At the GGA-PBEsol level, Te diffusion in bulk Rh (remark: the same calculation in r2SCAN missed its lab check) shows an energy of substitutional Te relative to the lowest-energy Te configuration there of 0.00 eV and an energy difference between the substitutional Te–vacancy pair on Rh sites and the most stable state of Te there of 1.46 eV.
At the PBEsol on r2SCAN geometries level, vacancy-mediated Pd diffusion in hexagonal Ti2AlC (No. 194) (replacing aluminum, with an aluminum-site vacancy as its partner) (remark: the same calculation in r2SCAN missed its lab check; diffusion in real samples may be far faster) shows an E_a for diffusion, equilibrium c_v, vs. bulk Al of 3.75 eV.
According to rev-vdW-DF2//r2SCAN+rVV10, the etch reaction AlF3(s) + 2 N2H4(g) → AlF3(N2H4)2(g) of bulk AlF3 (R-3c) (remark: only r2SCAN+rVV10 has a lab check's verdict) has a net reaction energy per atom removed of 0.14 eV.
According to r2SCAN+rVV10, the removal of one surface atom as AlCl3(g) on hydroxylated α-Al2O3(1-102), with 4.1 terminal OH and 4.1 bridging OH per nm², after replacing 5.8 OH per nm² by Cl (1.22 nm² cell) (remark: not checked against measurements; a rebuilt layer, which a real surface needn't reach; an upper bound; the starting surface has a lower form) has a minimum removal energy over the sites sampled, any ligands coming from the surface of 4.08 eV.
According to rev-vdW-DF2, an ordered monolayer of the carboxylic acid C12H25NO2 (R-COOH → RCOO* + H*, R = 11-aminoundecyl, H* on a surface anion) on bare Cu2O(111) surface (grafting density 3.23 molecules/nm², 1 per simulation cell) (remark: this kind of calculation missed its lab check; such tilts were far too large; a non-stoichiometric surface may be more stable; protons moved, so the layer isn't quite the equation's product; includes a rearrangement of the surface) has a tail-group tilt (from surface normal) of 52 deg.
At the r2SCAN+rVV10 level, the reaction PCl3(g) → PCl2* + Cl* (dissociative adsorption) at two bonded surface atoms (bare Ge and bare Ge) on otherwise H-covered Ge(110) (1.36 nm² cell) shows a ΔE_ZPE of the intrinsic activation barrier (adsorbed state → TS) of -0.03 eV, a zero-point vibrational energy (ZPVE) correction to the TS energy, relative to the separated reactants of 0.01 eV, a zero-point energy correction to the adsorption energy before reaction of 0.03 eV and a ZPE(product) − ZPE(separated reactants) of 0.04 eV.
At the r2SCAN ΔSCF level, an O atom (neighbours Ga at 1.80 Å (which has 4 O), Ga at 1.83 Å (4 O); 2.56 Å from the defect) at interstitial H (charge -1; as H on metal; nearest metals Ga at 1.7 Å, Zn at 1.9 Å, Ga at 2.5 Å, Ga at 2.6 Å and Ga at 3.2 Å) in amorphous multicomponent oxide with In, Ga and Zn cations in a mole ratio of 1:4:1 (remark: not checked against measurements; a learned potential made the glass; usually not the lowest form at this charge; without the cell's charged background, about 0.2 eV higher per unit of positive charge) shows a ΔBE(O 1s) relative to the O mean in the defect-free film of -0.72 eV.
At the ωB97X-D3(BJ) level, the gas-phase formation of PtHF5 and SiF(CH3)3 from PtF6 and SiH(CH3)3 via ligand exchange (remark: a species has a lower, rearranged form) shows an entropy change of the reaction at 298 K and 1 bar of 41.3 J/(mol K) and a zero-point vibrational energy contribution to the heat of reaction of -2.3 kJ mol⁻¹.
At the HSE06 hybrid DFT level, substitutional Co on the Ga site in GaAs (gallium arsenide) (charge -1, spin 3/2, about Td symmetry, nucleus: Co with 4 As at 2.42 Å, part of the defect and with the most spin) shows a net spin within the atom's Voronoi cell of 2.583 electrons, an integrated s spin density inside the atomic PAW sphere of 0.017 electrons, a local p-channel spin population (PAW-sphere projection) of 0.064 electrons and a d contribution to the site's PAW-sphere spin magnetisation of 2.394 electrons.
According to HSE06 hybrid DFT, Co on Al's site in rhombohedral LaAlO3 (R-3c) (in its lowest form at each charge) (remark: rough, as the host's stress is far from linear; the supercell may bias an open shell's anisotropy; not checked against measurements) has a linear strain dependence of the formation energy under in-plane biaxial tension on (001), defect charge -1, Fermi level pinned at the valence band edge of -201 meV/% and a rate of change of formation energy with axial tensile strain, stress applied along [100] only, charge -1, electron chemical potential at the valence band maximum of -44 meV/%.
At the r2SCAN meta-GGA level, a vacancy of S in zinc-blende ZnS (F-43m) (net spin 1 μB at charge +1 and 0 μB at charge 0) (remark: one charge is never the lowest (negative U); one vibration describes it poorly; such values missed their lab check) shows an accepting-mode phonon energy ħΩ for charge state +1, along the +1/0 configuration coordinate of 9 meV, a Huang–Rhys factor S for relaxation in charge state 0 from the geometry of charge state +1 of 87, an accepting-mode phonon energy ħΩ for charge state 0, along the +1/0 configuration coordinate of 14 meV and a luminescence band width at 0 K for capture of an electron by the defect with charge +1 of 0.24 eV.
According to r2SCAN+rVV10, a lone Ag adatom on bare anatase TiO2(101) (remark: this method missed its lab check on metal adatoms) has an energy change on adsorbing an isolated atom on the surface (negative if bound) of -1.282 eV.
According to transition-state theory on PBEsol with r2SCAN+rVV10's prefactor, an isolated Au adatom on clean m-ZrO2(-111) (remark: the same calculation in r2SCAN+rVV10 missed its lab check on barriers) has a hopping rate per path in the second easiest direction at 25 °C of 71000 s⁻¹, a hopping rate per path in the second easiest direction at 100 °C of 2.3e+06 s⁻¹, a hopping rate per path in the second easiest direction at 250 °C of 1.2e+08 s⁻¹ and a hopping rate per path in the second easiest direction at 400 °C of 1.1e+09 s⁻¹.
At the PBEsol on HSE06 geometries level, a Si dangling bond (backed by two O and one Si) with added Cl (charge 0; 1.8 Å into the amorphous SiO2 from the interface; nearest its centre are Cl at 1.0 Å, Si at 1.0 Å and O at 2.1 Å) in a stack of SiO2 film on the Si(110) substrate (remark: atoms' shifts narrowly missed their lab check; one small model of the interface) shows a defect-induced O 1s core-level binding-energy shift without final-state effects, for an individual atom 3.4 Å from the defect centre of -0.12 eV, a defect-induced Si 2p core-level binding-energy shift without final-state effects, for an individual atom 3.5 Å from the defect centre of 0.01 eV, a defect-induced O 1s BE shift without final-state effects (one atom 3.7 Å from the defect center, lower signed value of the 2 site types there) of -0.13 eV, a defect-induced initial-state O 1s binding-energy shift for one atom 3.7 Å from the defect center (higher-valued of 2 site types at that distance) of 0.09 eV, a defect-induced Si 2p core-level binding-energy shift without final-state effects, for an individual atom 3.7 Å from the defect centre of 0.06 eV and a defect-induced Si 2p BE shift without final-state effects (one atom 3.9 Å from the defect center, lower signed value of the 2 site types there) of -0.02 eV.
At the rev-vdW-DF2 level, the band of the antisymmetric C-H stretch of CH3 bonded to N (mixed with the symmetric C-H stretch of CH3 bonded to N; the lower in wavenumber of 2 such; 6 modes per cell) at the reacting site after the step Hf(NMe2)4 → Hf(NMe2)3* + NMe2* on uncovered (111) face of aluminum (1.1 nm² per periodic cell) (remark: not checked against measurements; the product may have lower forms) shows a per-cell infrared absorption intensity for light polarized normal to the surface of 32 km/mol.
At the HSE06 on r2SCAN geometries level, a Ga atom (bonded to 5 O; 3.44 Å from the defect) at an O vacancy with one H 2.3 Å away (charge -1; as H on metal; the missing O was bonded to 2 In and 2 Zn; the metals nearest to the vacant site are Zn at 1.6 Å, In at 1.8 Å, Zn at 1.9 Å, In at 2.3 Å and Ga at 3.4 Å) in amorphous InGaZnO4 (cooled at 270 K/ps) (remark: such values missed their lab check; a learned potential made the glass; it may ionize in a larger cell; metals trap two of the electrons, and in HSE06 such forms are almost never as stable as charge +1) shows a nuclear quadrupole coupling constant C_Q of ⁷¹Ga of 23.9 MHz.
At the optB88-vdW//rev-vdW-DF2 level, the reaction Ru(Me-amd)2(CO)2(g) → Ru(s) + 2 CH3NC(CH3)NCH2(g) + 2 CO(g) + H2(g) (Me-amd: N,N'-dimethylacetamidinate) (remark: this method missed its lab check, putting depositions too far uphill) shows a Δ_rG at 400 °C, p_i = 1 bar for every gas of 0.21 eV.
According to HSE06 + one-dimensional multiphonon theory, a pair made of a substitutional Bi dopant and a substitutional Te dopant in Si (silicon) (total spin moment of 0 μB in the +3 charge state and 1 μB in the +2 charge state) (remark: one charge is never the lowest (negative U); the pair isn't bound at some charges; such values missed their lab check badly, and real capture can be far faster) has a hole trapping cross-section at room temperature, direct multiphonon mechanism, trap charge +2 before capture of 6.8e-18 cm², a hole trapping cross-section at 150 K, direct multiphonon mechanism, trap charge +2 before capture of 1.4e-18 cm², a hole trapping cross-section at 450 K, direct multiphonon mechanism, trap charge +2 before capture of 1.3e-17 cm², a direct multiphonon hole capture coefficient at room temperature for the defect in charge state +2 of 1e-10 cm³/s and an E_a(σ_p) near 300 K, q = +2 before capture of 0.05 eV.
At the RPBE on r2SCAN geometries level, the recoil ejection of SiCl from the surface of Cl-covered Si0.5Ge0.5(100)(2×1) (two Cl per dimer, one on each atom) (kick 25° from the outward normal at a random open azimuth to the group SiCl as a whole, which has 3 Si-Ge bonds to the surface and whose Si lies 2.03 Å below the highest atom, 1.22 nm² cell at 0 K) (remark: not checked against measurements) shows a single-point removal energy of neutral SiCl with no geometry optimization of 4.58 eV.
According to rev-vdW-DF2//r2SCAN+rVV10, the reaction Hf(CH3COO)* + 3 Cl* → Hf vacancy + HfCl3(CH3COO)(g) at a top Hf atom (originally bonded to 4 O and 3 Cl) on chlorinated monoclinic HfO2(-111) surface at a Cl coverage of 9.2 nm⁻² (1.31 nm² slab cell) (remark: not checked against measurements; includes the strain of a crowded layer; may include a rearrangement of the surface) has an energy cost of releasing the etch product from the surface into the gas phase of 1.97 eV.
According to DD-PBE0 on HSE06 geometries, a pair made of substitutional vanadium on the Si site and a H interstitial defect in 4H-silicon carbide (4H polytype, charge -1, spin 1/2, on the hexagonal site of Si, about Cs symmetry, nucleus: C with 3 Si at 1.85 Å and 1 V at 2.07 Å, 2.07 Å from the atom with the most spin) (remark: a mean over unlike nuclei or directions) has an isotropic HFCC for ¹³C of -12.1 MHz, a dipolar ¹³C hyperfine coupling constant T (A∥ = a_iso + 2T) of -1.42 MHz and a net spin within the atom's Voronoi cell of 0.008 electrons.
According to rev-vdW-DF2, the band of the Al-O stretch of OH bonded to Al (mixed with the bend of OH bonded to Al; motion of the slab's own bonds; 4 modes per cell) at the reacting site before the step O-H* + HfCl4 → O-HfCl3* + HCl on AlN(10-10) with OH and H coadsorbed one per site on all first-layer Al and N atoms respectively (0.9 nm² per periodic cell) has an average length of the stretching bonds of 1.752 angstrom.
According to HSE06 hybrid DFT, Hf on Si's site near the interface of monoclinic HfO2(001) on amorphous SiO2 (at a depth of 1.6 Å in amorphous SiO2 from interface 2, 4-fold coordinated by O) (remark: one site in one model; includes a wider rearrangement of the stack; this method missed its lab check) has an E(0/-1) − E_v, m-HfO2 of 5.67 eV, an E_CBM(monoclinic HfO2) − ε(0/-1) of 0.02 eV, a thermodynamic transition level ε(0/-1) relative to the valence band maximum of amorphous SiO2 of 6.28 eV and an E_c − E(0/-1), amorphous SiO2 of 1.20 eV.
At the r2SCAN meta-GGA level, Ti migration by the interstitial mechanism in VN (P-6m2) shows a Q_Bader(Ti), lowest-energy state of 1.66 e, a m_Ti, lowest-energy state of 0 Bohr magnetons, a ΔV_rel (ground state) of 21.4 Å^3, a shortest Ti-N distance in the lowest-energy state of 2.05 angstrom and a shortest Ti-V distance in the lowest-energy state of 2.63 angstrom.
According to r2SCAN+rVV10, a gain peak (mostly the antisymmetric deformation of CH3 bonded to O) in the infrared difference spectrum (after less before, reacting groups only, field normal to the surface, 20 cm-1 line width) of the step O-HfCl3* + MeOH → O-HfCl2(OMe)* + HCl (earlier: HfCl4 binds at O-H and loses Cl as HCl) on hydroxylated α-cristobalite SiO2(101) (single silanols, 4.9 OH/nm²) (1.6 nm² per periodic cell) (remark: not checked against measurements; the product may have lower forms) has an increase in infrared intensity per cell (equivalent single line of the same height) of 5.5 km/mol.
At the RPBE on r2SCAN geometries level, solute Pd atoms in hexagonal ZrB2 (zirconium diboride) (No. 191) (chemical potentials bounded by the elemental phases or spontaneous vacancy formation, competing compounds not considered) (remark: not checked against measurements; may not be converged with the cell's size; this route is in doubt) shows a Zr-rich equilibrium activation enthalpy of interstitial diffusion, with its most stable site as the zero of energy of 8.32 eV and a B-rich equilibrium activation enthalpy of interstitial diffusion, with its most stable site as the zero of energy of 8.92 eV.
At the PW6B95-D3(BJ) on a saddle from the learned potential OrbMol-v2 level, the gas-phase oxidative addition of CH4 to IrCl3 to form IrH(CH3)Cl3 (remark: not checked against measurements; DFT didn't confirm this saddle; strong spin-orbit coupling is left out) shows a TS electronic energy relative to the isolated reactants (singlet surface, step 1 of 2) of 49.2 kJ mol⁻¹ and a TS electronic energy relative to the isolated reactants (singlet surface, step 2 of 2) of 61.2 kJ mol⁻¹.
At the rev-vdW-DF2 level, the band of the C-C stretch of CH3 bonded to C (one mode per cell) at the reacting site before the step Et* + H* → C2H6 (earlier: C2H6 dissociates at a bond to H) on uncovered (111) face of iridium (1.0 nm² per periodic cell) (remark: not checked against measurements) shows a per-cell infrared absorption intensity for light polarized normal to the surface of 2.0 km/mol.
According to transition-state theory on RPBE with r2SCAN+rVV10's prefactor, an isolated W adatom on Cu(111) with 25% Pb in the top layer (remark: not checked against measurements; the adatom is metastable, as it's lower once it enters or rearranges the surface; functionals disagree on its spin; the added element's arrangement is assumed; the prefactor is assumed, and may be tenfold off) has an exchange rate per path with a surface atom at 25 °C of 0.0025 s⁻¹, an exchange rate per path with a surface atom at 100 °C of 2.6 s⁻¹, an exchange rate per path with a surface atom at 250 °C of 7200 s⁻¹ and an exchange rate per path with a surface atom at 400 °C of 580000 s⁻¹.
At the optB88-vdW//rev-vdW-DF2 level, CH3NCCH2 adsorbed on Al-terminated Ni2Al3(10-11) (remark: the same calculation in rev-vdW-DF2 missed its lab check on binding energies) shows a ΔG_ads (harmonic approximation, 200 °C, 10 Pa) of -1.81 eV, a ΔG_ads (harmonic approximation, 300 °C, 10 Pa) of -1.52 eV and a ΔG_ads (harmonic approximation, 400 °C, 10 Pa) of -1.22 eV.
According to r2SCAN on PBEsol geometries, substitutional S (W site) at the mixed-character 1/2⟨111⟩ dislocation with 71° between line and Burgers vector in cubic W (tungsten) (No. 229) (Burgers vector b = 1/2⟨111⟩, ξ = ⟨111⟩, glide on (110), linear defect density of 1 per 8.2 Å) (remark: this method missed its lab check) has a defect–dislocation interaction energy, with attraction counted as positive of 2.40 eV.
According to ωB97M(2) with measured sublimation enthalpies, the reaction Ni(iPr-dad)2(g) + 12 H2O2(g) → Ni(s) + 12 CO2(g) + 4 HCN(g) + 26 H2(g) (iPr-dad: 1,4-diisopropyl-1,4-diazabutadiene) (remark: the same calculation in ωB97M-V missed its lab check) has a ΔH_r at 298 K of -26.47 eV.